Relaxed structures from a DFT study of Cd on B's site at the As core of the 30° Shockley partial in BAs (F-43m)

They can include metastable forms and reference structures, such as a clean host or a free molecule. Learned potentials proposed many of the starting structures, and made any amorphous part.

The defect in the dipole's cell (As288B287Cd, net moment 1 μB), relaxed in r2SCAN:
576
Lattice="18.0959 -16.6167 0.8433 17.1672 16.6167 -0.6945 0 0 13.5337" pbc="T T T"
As 10.554 7.957 -0.267
B 12.53 8.638 -0.167
B 24.259 8.635 -0.212
B 14.612 3.104 -0.061
As 14.535 5.178 -0.111
As 20.401 5.178 -0.091
B 16.488 5.866 -0.09
B 22.338 5.875 -0.137
As 16.467 7.937 -0.105
As 22.319 7.936 -0.148
B 18.42 8.622 -0.101
As 12.546 10.723 -0.148
As 18.422 10.691 -0.079
B 14.523 11.399 -0.087
B 20.371 11.373 -0.099
As 18.517 2.413 -0.015
B 20.449 3.111 -0.043
As 20.389 13.439 -0.048
As 14.57 13.475 -0.019
B 16.543 14.167 0.003
As 16.67 -0.354 0.095
B 12.804 0.327 0.091
B 18.598 0.342 0.072
B 22.656 -2.402 0.224
As 10.917 -0.425 0.153
B 10.953 -2.501 0.255
B 9.052 -5.305 0.404
As 9.054 -3.284 0.401
As 26.687 -3.009 0.419
As 7.09 -5.939 0.497
B 26.681 -5.12 0.467
B 5.157 -2.503 0.591
As 5.181 -0.419 0.707
B 28.707 -2.37 0.772
B 3.313 0.345 0.804
As 3.467 2.439 0.948
As 34.766 -0.356 0.965
B 32.851 0.353 1.014
B 5.427 3.116 1.005
As 5.581 5.199 1.142
As 28.852 -0.292 1.154
As 9.779 2.295 1.305
B 29.112 3.185 1.294
As 29.139 5.234 1.323
B 7.564 5.935 1.289
B 25.253 5.912 1.444
B 9.568 8.68 1.386
As 27.18 2.524 1.486
As 11.566 5.181 1.499
As 23.323 5.195 1.541
As 13.522 7.952 1.542
As 25.24 7.959 1.451
As 21.438 2.423 1.648
B 11.653 3.092 1.552
B 23.362 3.128 1.584
As 17.473 5.174 1.613
B 13.532 5.869 1.56
B 19.419 5.864 1.601
As 19.397 7.932 1.587
B 15.486 8.632 1.582
B 21.343 8.619 1.557
As 15.496 10.708 1.607
As 21.34 10.681 1.574
B 17.457 11.392 1.623
As 8.068 -0.546 1.736
B 21.535 0.352 1.731
As 15.588 2.411 1.668
B 17.528 3.104 1.665
As 17.496 13.467 1.685
B 19.453 14.158 1.674
B 17.736 -13.474 1.836
As 13.755 -0.366 1.815
As 19.604 -0.348 1.765
As 25.398 -0.291 1.753
B 9.912 0.286 1.8
B 15.684 0.339 1.778
As 15.783 -14.173 1.851
As 17.792 -11.402 1.901
B 19.753 -10.711 1.916
As 19.777 -8.635 1.945
B 15.867 -7.946 1.945
As 15.853 -5.879 1.936
B 17.799 -5.185 1.924
As 17.756 -3.114 1.877
B 13.844 -2.438 1.894
B 19.7 -2.419 1.872
B 13.913 -10.7 1.957
As 13.921 -8.639 1.977
B 21.741 -7.945 1.986
As 21.737 -5.866 1.972
B 11.95 -5.219 1.996
B 23.698 -5.163 2.033
As 11.92 -3.154 1.957
As 23.667 -3.085 1.965
B 25.62 -2.353 2.022
As 25.677 -8.607 2.106
B 10.024 -7.982 2.079
As 10.017 -5.933 2.087
B 8.065 -2.559 2.079
As 27.68 -5.84 2.204
B 6.117 -5.256 2.212
As 6.123 -3.204 2.246
B 27.166 0.572 2.174
B 29.668 -5.184 2.375
As 29.707 -3.106 2.448
B 6.229 0.25 2.365
B 31.709 -2.437 2.524
As 2.373 -0.363 2.494
B 0.456 0.349 2.545
As 31.901 -0.353 2.692
As 6.216 2.276 2.657
B 30.024 0.351 2.775
As 30.077 2.454 2.927
As 8.586 5.404 3.02
B 28.168 5.922 3.036
B 26.208 3.287 3.139
As 26.208 5.29 3.132
B 10.579 5.929 3.149
As 10.588 8.003 3.118
B 22.345 5.874 3.245
As 22.322 7.936 3.235
B 24.267 8.626 3.171
B 12.549 8.672 3.219
As 12.556 10.745 3.24
As 12.634 2.396 3.325
As 24.327 2.46 3.279
Cd 8.47 2.958 3.279
B 14.583 3.099 3.336
B 20.456 3.108 3.338
As 14.526 5.175 3.274
As 20.405 5.177 3.291
B 16.483 5.864 3.295
As 16.465 7.937 3.279
B 18.42 8.624 3.283
As 18.426 10.695 3.304
B 14.527 11.412 3.302
B 20.379 11.38 3.285
As 20.41 13.45 3.338
B 24.362 0.37 3.392
As 18.523 2.414 3.367
As 14.568 13.483 3.372
B 16.538 14.171 3.395
As 18.685 -14.176 3.518
B 20.656 -13.48 3.536
As 16.687 -0.352 3.474
As 22.478 -0.333 3.461
B 12.749 0.326 3.495
B 18.619 0.343 3.45
B 14.843 -13.464 3.571
As 14.878 -11.397 3.627
As 20.724 -11.405 3.608
B 16.828 -10.707 3.606
As 16.843 -8.636 3.632
B 18.796 -7.946 3.635
As 18.785 -5.874 3.624
B 14.873 -5.193 3.629
B 20.739 -5.182 3.645
As 14.832 -3.125 3.586
As 20.696 -3.11 3.59
B 16.767 -2.424 3.558
B 22.642 -2.402 3.612
As 10.818 -0.401 3.575
B 22.699 -10.718 3.667
As 11.005 -8.652 3.745
As 22.729 -8.634 3.694
B 12.947 -7.955 3.681
As 12.935 -5.895 3.674
B 10.932 -2.466 3.651
B 24.701 -7.935 3.792
As 24.71 -5.842 3.76
B 9.028 -5.237 3.792
As 9.014 -3.168 3.79
As 26.702 -3.025 3.798
As 7.089 -5.934 3.881
B 26.688 -5.13 3.851
B 5.197 -2.497 3.994
B 27.228 0.567 3.998
B 28.736 -2.388 4.135
As 5.319 -0.419 4.099
B 3.396 0.337 4.184
As 34.744 -0.354 4.377
As 28.985 -0.316 4.415
B 32.822 0.353 4.429
As 3.5 2.427 4.4
B 5.477 3.088 4.438
As 5.595 5.186 4.513
B 29.131 3.194 4.644
As 27.212 2.515 4.717
As 29.145 5.238 4.696
B 7.572 5.919 4.706
B 9.568 8.677 4.778
As 11.563 5.165 4.887
As 23.32 5.196 4.933
B 13.529 5.864 4.946
B 25.251 5.915 4.855
As 13.522 7.948 4.925
As 25.24 7.961 4.853
B 21.343 8.617 4.94
As 25.525 -0.277 5.012
As 21.434 2.423 5.04
B 11.694 3.071 5.032
B 17.531 3.104 5.046
B 23.356 3.13 4.975
As 17.474 5.175 4.994
B 19.42 5.864 4.982
As 19.397 7.931 4.97
B 15.487 8.629 4.968
As 15.498 10.705 4.99
As 21.339 10.678 4.96
B 17.46 11.391 5.006
B 15.696 0.339 5.149
B 21.515 0.351 5.14
As 15.592 2.411 5.053
As 17.5 13.465 5.065
B 19.458 14.157 5.055
As 15.776 -14.173 5.243
B 17.733 -13.473 5.231
As 13.774 -0.366 5.181
As 19.593 -0.348 5.167
As 9.835 2.228 5.154
As 17.791 -11.401 5.289
B 13.917 -10.697 5.336
B 19.754 -10.71 5.303
As 19.778 -8.634 5.33
B 15.867 -7.945 5.329
As 15.853 -5.878 5.321
B 17.798 -5.185 5.309
As 11.924 -3.154 5.336
As 17.754 -3.115 5.263
As 23.68 -3.074 5.343
B 13.848 -2.438 5.273
B 19.696 -2.42 5.26
As 13.923 -8.637 5.36
B 21.743 -7.943 5.372
As 21.741 -5.863 5.356
B 11.952 -5.219 5.372
B 23.705 -5.157 5.417
B 25.646 -2.341 5.386
B 9.883 0.217 5.354
As 25.68 -8.617 5.542
B 10.024 -7.983 5.451
As 10.019 -5.935 5.45
As 27.676 -5.841 5.596
B 6.116 -5.265 5.603
B 8.05 -2.567 5.555
As 6.12 -3.218 5.652
B 29.661 -5.179 5.766
As 29.693 -3.096 5.846
B 6.245 0.328 5.834
B 31.69 -2.43 5.916
As 8.053 -0.567 5.932
As 2.402 -0.365 5.86
B 0.485 0.35 5.914
As 31.803 -0.339 6.108
As 6.54 2.39 6.136
B 29.853 0.385 6.198
As 30.027 2.466 6.317
As 8.588 5.135 6.434
B 28.174 5.909 6.417
B 26.269 3.117 6.51
As 26.242 5.2 6.508
B 10.56 5.857 6.54
As 10.556 7.955 6.501
B 8.616 3.013 6.562
B 22.339 5.875 6.63
As 22.319 7.936 6.619
B 12.531 8.639 6.6
B 24.26 8.634 6.556
As 12.547 10.723 6.619
B 24.513 0.383 6.74
As 12.701 2.401 6.735
As 24.35 2.442 6.653
B 14.626 3.104 6.744
B 20.449 3.111 6.723
As 14.538 5.178 6.661
As 20.401 5.178 6.675
B 16.49 5.868 6.679
As 16.469 7.94 6.664
B 18.423 8.625 6.667
As 18.426 10.696 6.689
B 14.523 11.4 6.681
B 20.378 11.381 6.669
As 14.569 13.475 6.748
As 20.402 13.452 6.723
As 22.56 -0.334 6.821
B 18.599 0.342 6.839
As 18.517 2.414 6.752
B 16.543 14.167 6.772
As 18.686 -14.176 6.909
B 20.644 -13.479 6.935
B 16.762 -2.425 6.943
As 16.671 -0.354 6.863
B 12.825 0.32 6.873
B 14.819 -13.471 6.96
As 14.87 -11.4 7.012
As 20.729 -11.405 6.992
B 16.823 -10.709 6.991
B 22.712 -10.728 7.046
As 16.841 -8.637 7.015
B 18.796 -7.946 7.018
As 18.788 -5.873 7.007
B 14.868 -5.194 7.014
B 20.743 -5.18 7.028
As 14.828 -3.125 6.972
As 20.703 -3.106 6.971
B 22.656 -2.402 6.992
As 10.949 -0.449 6.981
As 10.999 -8.652 7.128
As 22.732 -8.636 7.078
B 12.943 -7.958 7.064
As 12.929 -5.896 7.059
B 10.964 -2.51 7.058
B 24.697 -7.919 7.191
As 24.705 -5.832 7.152
B 9.055 -5.309 7.172
B 26.682 -5.121 7.24
As 9.06 -3.291 7.173
As 26.687 -3.011 7.189
As 7.092 -5.942 7.266
B 5.177 -2.477 7.372
B 28.707 -2.37 7.54
As 5.229 -0.372 7.496
B 3.341 0.35 7.584
As 34.765 -0.356 7.735
B 32.85 0.353 7.784
As 3.539 2.434 7.762
B 5.553 3.107 7.826
As 28.85 -0.293 7.921
As 5.597 5.188 7.909
B 29.109 3.185 8.06
As 29.137 5.234 8.089
B 7.586 5.853 8.077
B 25.253 5.91 8.21
As 25.241 7.957 8.217
B 9.567 8.665 8.157
As 9.658 2.363 8.324
As 27.178 2.523 8.252
B 23.363 3.128 8.35
As 11.571 5.17 8.269
As 23.324 5.194 8.307
B 13.535 5.866 8.33
As 13.519 7.946 8.309
B 21.345 8.619 8.324
As 21.342 10.681 8.341
As 15.607 2.411 8.449
As 21.441 2.423 8.413
B 11.625 3.089 8.354
B 17.541 3.105 8.44
As 17.477 5.175 8.381
B 19.422 5.866 8.368
As 19.399 7.933 8.354
B 15.484 8.63 8.351
As 15.494 10.706 8.374
B 17.457 11.392 8.39
B 19.454 14.16 8.44
As 8.097 -0.57 8.518
As 19.606 -0.348 8.531
As 25.397 -0.291 8.52
B 21.535 0.352 8.497
As 17.496 13.466 8.451
As 15.779 -14.173 8.622
B 17.731 -13.474 8.612
As 17.757 -3.115 8.643
B 19.7 -2.419 8.639
As 13.769 -0.369 8.592
B 9.914 0.299 8.602
B 15.695 0.338 8.553
As 17.793 -11.401 8.67
B 13.912 -10.7 8.723
B 19.756 -10.71 8.686
As 13.921 -8.64 8.743
As 19.777 -8.635 8.714
B 15.866 -7.946 8.712
As 15.854 -5.879 8.703
As 21.737 -5.867 8.74
B 17.799 -5.185 8.69
As 11.93 -3.171 8.739
As 23.665 -3.083 8.735
B 13.85 -2.442 8.667
B 10.025 -7.985 8.847
B 21.742 -7.948 8.755
B 11.955 -5.229 8.77
B 23.696 -5.159 8.806
B 25.619 -2.352 8.789
As 25.694 -8.656 8.902
As 10.019 -5.937 8.857
B 8.071 -2.577 8.852
B 27.165 0.573 8.94
As 27.677 -5.851 8.974
B 6.119 -5.258 8.98
As 6.129 -3.205 9.016
B 29.664 -5.191 9.142
As 29.704 -3.111 9.216
B 6.342 0.314 9.169
B 31.706 -2.44 9.29
As 2.379 -0.362 9.259
B 0.459 0.348 9.31
As 31.896 -0.355 9.458
B 30.021 0.351 9.541
As 6.552 2.384 9.522
As 30.072 2.454 9.693
As 8.578 5.139 9.824
B 28.168 5.92 9.803
B 8.579 3.027 9.888
B 26.208 3.287 9.906
As 26.208 5.29 9.899
B 10.556 5.853 9.922
As 10.553 7.954 9.885
B 24.268 8.623 9.938
As 24.327 2.46 10.046
As 14.531 5.176 10.043
B 22.347 5.873 10.012
As 16.466 7.937 10.046
As 22.323 7.935 10.002
B 12.528 8.638 9.985
B 18.422 8.625 10.05
As 12.542 10.724 10.006
As 12.634 2.4 10.09
As 18.535 2.414 10.135
B 14.588 3.101 10.108
B 20.463 3.109 10.106
As 20.408 5.177 10.058
B 16.487 5.865 10.062
As 18.427 10.696 10.07
B 14.518 11.399 10.068
B 20.382 11.382 10.05
As 14.561 13.475 10.137
As 20.413 13.455 10.102
As 16.695 -0.355 10.244
As 22.477 -0.331 10.227
B 18.624 0.342 10.22
B 24.361 0.371 10.159
B 16.533 14.166 10.159
As 18.691 -14.177 10.284
B 14.834 -13.464 10.337
B 20.671 -13.479 10.304
B 16.771 -2.426 10.326
As 10.815 -0.404 10.343
B 12.748 0.328 10.265
As 14.876 -11.396 10.393
As 20.731 -11.404 10.375
B 16.825 -10.705 10.372
B 22.71 -10.725 10.435
As 16.841 -8.635 10.398
B 12.949 -7.961 10.45
B 18.794 -7.944 10.4
As 12.939 -5.905 10.444
As 18.785 -5.873 10.391
B 14.875 -5.196 10.398
B 20.738 -5.181 10.411
As 14.838 -3.128 10.356
As 20.696 -3.11 10.356
B 10.933 -2.472 10.422
B 22.64 -2.398 10.378
As 11.006 -8.654 10.513
As 22.732 -8.639 10.461
As 24.711 -5.848 10.526
B 24.706 -7.948 10.559
As 7.091 -5.938 10.648
B 9.03 -5.243 10.561
B 26.688 -5.133 10.617
As 9.016 -3.176 10.563
As 26.701 -3.028 10.565
B 5.202 -2.483 10.751
B 27.227 0.567 10.765
B 28.734 -2.39 10.901
As 5.334 -0.395 10.856
B 3.404 0.339 10.94
As 34.738 -0.357 11.138
As 3.543 2.427 11.136
As 28.984 -0.317 11.182
B 32.818 0.351 11.192
B 5.549 3.101 11.207
As 5.596 5.188 11.294
B 29.13 3.193 11.412
As 27.211 2.515 11.485
As 29.144 5.237 11.463
B 7.581 5.858 11.466
B 9.564 8.666 11.541
As 9.619 2.354 11.649
B 25.251 5.914 11.623
As 25.24 7.96 11.621
B 11.603 3.082 11.731
B 23.358 3.131 11.743
As 11.561 5.166 11.652
As 23.321 5.196 11.701
B 13.53 5.861 11.713
B 19.422 5.864 11.749
As 13.517 7.942 11.691
As 19.397 7.931 11.736
B 15.483 8.627 11.733
B 21.343 8.616 11.705
As 21.337 10.676 11.725
As 25.525 -0.276 11.778
As 15.603 2.411 11.81
As 21.437 2.424 11.809
B 17.539 3.104 11.809
As 17.477 5.175 11.761
As 15.495 10.702 11.755
B 17.457 11.389 11.772
As 17.496 13.462 11.829
B 19.453 14.155 11.815
As 13.774 -0.366 11.946
As 19.596 -0.348 11.936
B 15.698 0.339 11.915
B 21.517 0.352 11.908
As 15.769 -14.173 12.003
B 17.722 -13.472 11.985
As 17.756 -3.116 12.031
B 13.849 -2.44 12.038
B 19.698 -2.42 12.027
B 9.799 0.292 12.029
As 17.789 -11.4 12.051
B 13.916 -10.698 12.104
B 19.752 -10.706 12.065
As 13.923 -8.639 12.128
As 19.776 -8.631 12.094
B 15.867 -7.946 12.097
B 21.741 -7.942 12.135
As 15.854 -5.879 12.089
As 21.74 -5.861 12.119
B 11.954 -5.226 12.137
B 17.799 -5.185 12.076
As 11.928 -3.163 12.096
As 23.678 -3.071 12.106
B 10.025 -7.984 12.219
As 10.02 -5.937 12.219
B 23.703 -5.151 12.176
B 25.645 -2.339 12.151
As 25.691 -8.652 12.285
B 8.042 -2.567 12.319
As 27.674 -5.848 12.36
B 6.114 -5.268 12.364
As 6.113 -3.222 12.41
B 29.657 -5.185 12.532
As 29.692 -3.1 12.611
As 2.392 -0.367 12.614
B 6.215 0.322 12.61
B 31.688 -2.432 12.682
As 8.026 -0.561 12.687
B 0.479 0.349 12.669
As 31.802 -0.341 12.873
As 6.504 2.388 12.918
B 29.853 0.384 12.963
As 30.027 2.466 13.083
B 8.566 3.033 13.23
As 8.57 5.15 13.212
B 28.174 5.909 13.185
B 26.269 3.117 13.278
As 26.242 5.2 13.276
B 10.553 5.857 13.305
As 12.676 2.405 13.448
As 24.35 2.442 13.422
B 24.513 0.383 13.507
As 18.677 -14.175 13.648
As 22.561 -0.334 13.588
B 14.819 -13.472 13.724
B 20.629 -13.475 13.657
As 20.723 -11.401 13.75
As 14.827 -3.124 13.738
As 20.704 -3.106 13.738
B 16.762 -2.425 13.709
As 14.87 -11.401 13.778
B 16.822 -10.709 13.756
B 22.703 -10.718 13.816
As 16.841 -8.637 13.782
As 22.728 -8.63 13.839
B 12.944 -7.958 13.832
B 18.796 -7.945 13.784
As 12.929 -5.896 13.826
As 18.788 -5.873 13.774
B 14.868 -5.194 13.78
B 20.743 -5.18 13.794
As 10.999 -8.652 13.896
B 24.695 -7.914 13.927
As 24.703 -5.829 13.9
